Simulation summary

Formula & Case & Theory & Remark & ΔE$_{seg}$ for the lowest-energy segregation site, bulk NiSi$_2$ substitutional reference (negative = attractive) [eV] \\
\hline
S in place of Si at the Σ3 (111)[1$\bar{1}$0] symmetric tilt boundary of CaF2-structure NiSi$_2$ & 1 solute atom per 0.88 nm² & PBEsol & not checked against measurements & -1.40 \\